Calculated properties

GaNbMoO$_7$ (P-3); r2SCAN+rVV10; formation energy per atom: -2.34 eV/atom
Ni$_2$BeAs$_2$ (P6$_3$mc), NSP calculation; r2SCAN+rVV10; formation energy per atom: -0.28 eV/atom
ordered Ta$_{0.125}$Nb$_{0.875}$Mn$_2$Sn (F-43m); r2SCAN; formation energy per atom: -0.09 eV/atom
MnGa2 (P4/mmm); r2SCAN; formation energy per atom: -0.16 eV/atom
Rh$_2$WO$_6$ (P4$_2$/mnm); r2SCAN+rVV10; formation energy per atom: -1.58 eV/atom
ordered FeSn$_{0.5}$Ge$_{0.5}$ (P3m1); r2SCAN; formation energy per atom: 0.02 eV/atom
Ba$_5$TbTe$_3$ (Cm); r2SCAN; formation energy per atom: -1.22 eV/atom
zirconyl carbonate (ZrO(CO$_3$)) (C2/m); r2SCAN+rVV10; formation energy per atom: -2.54 eV/atom